[DFT (r2SCAN)] Sb4SeTe5 (space group P1), -1% biaxial strain in the (010) plane: calculated minimum vertical band gap = 0.197 eV
[GW (G0W0 from PBE)] cubic O3SrTi: calculated minimum vertical band gap = 3.674 eV; vs lab value: smallest direct gap = 3.74 eV (photoelectrolysis quantum efficiency)
[DFT (r2SCAN)] Al2LaLuO6 (space group P-3m1), with the lattice vectors of YLuAl2O6: calculated minimum vertical band gap = 4.653 eV
[HSE06@PBE] CdMg3O4 (space group P3m1): calculated minimum vertical band gap = 2.576 eV
[hybrid DFT (HSE06)] Cd2Cl3I5Mg2, two-dimensional structure: calculated minimum vertical band gap = 3.249 eV
[DFT (r2SCAN)] SrZrO3 (space group I4/mcm), on the lattice of SrTiO3: calculated minimum vertical band gap = 4.578 eV
[DFT (r2SCAN)] Ge3Si5 (space group P-43m), P = 1.5 GPa: calculated minimum vertical band gap = 0.669 eV
[GW (G0W0 from PBE)] GeO2Sn (space group P4mm), with the lattice vectors of CdSnO2: calculated minimum vertical band gap = 2.022 eV
[HSE06@PBE] SSeZn2 (space group R3m), uniaxial [1-100] strain of +0.75%: calculated minimum vertical band gap = 2.336 eV
[DFT (PBEsol)] SrPbTi2O6 (space group Pmm2), +2.4% biaxial strain in the (100) plane, other dimensions held: calculated minimum vertical band gap = 2.144 eV
[HSE06@PBE] Ge2S3Se, sheet (remark: doubtful: the step to a band edge, which was taken from another method's bands, may not hold here): calculated minimum vertical band gap = 0.953 eV
[PBEsol0] HgMgSe2 (space group P3m1): calculated minimum vertical band gap = 1.585 eV